Simulation summary

With LDA on r2SCAN+rVV10 geometries, we obtain for the Mo/o-Hf₀.₅Zr₀.₅O₂/Mo stack in short circuit ((001)-oriented Pca2_1 film, (110)-oriented metal) (8 cation planes thick, ordered alloy, bcc Mo strained to fit the film, abrupt single-domain model, polarization relative to cubic fluorite, Al replacing the metal in the top electrode's first plane) (remark: not checked against measurements; an electrode reconstructed; such voltages were far off in lab checks, mostly with the wrong sign) a top-minus-bottom electron barrier asymmetry at D = 0, expressed as a voltage of -0.53 V.
With TASK on r2SCAN+rVV10 geometries, we obtain for the Ru/o-HfO₂/Ru stack in short circuit ((111)-oriented Pca2_1 film, (0001)-oriented metal) (6 cation planes thick, hcp Ru strained to fit the film, abrupt single-domain model, polarization counted from cubic fluorite, with 1/2 O removed and 1/2 F added for each outermost cation at its top interface) (remark: not checked against measurements; such voltages were far off in lab checks, mostly with the wrong sign) a top-minus-bottom electron barrier asymmetry at D = 0, expressed as a voltage of -0.17 V.
With RPBE on r2SCAN+rVV10 geometries, we obtain for a ferroelectric Pca2_1 Hf₀.₅Zr₀.₅O₂(001) film sandwiched between N-terminated TiN(111) electrodes under short-circuit conditions (8 cation planes thick, ordered alloy, rock-salt TiN strained to fit the film, abrupt single-domain model, polarization counted from cubic fluorite, with 1 O removed for each outermost cation at its top interface) (remark: not checked against measurements; an electrode reconstructed; such voltages were far off in lab checks, mostly with the wrong sign) a top-minus-bottom electron barrier asymmetry at D = 0, expressed as a voltage of -1.19 V.
With LDA on r2SCAN+rVV10 geometries, we obtain for a wurtzite-type Al₀.₆₇Sc₀.₃₃N(0001) capacitor with Ti-terminated TiN(111) electrodes at zero bias (8 cation planes thick, ordered alloy with zigzag chains of the rarer cation, rock-salt TiN strained to fit the film, single domain, with Al in place of the metal of the electrode's first plane at its top interface) (remark: not checked against measurements; the electrode is strained by up to 5.6%; an interface reacted; such voltages were far off in lab checks, mostly with the wrong sign) a top-minus-bottom electron barrier asymmetry at D = 0, expressed as a voltage of -0.12 V.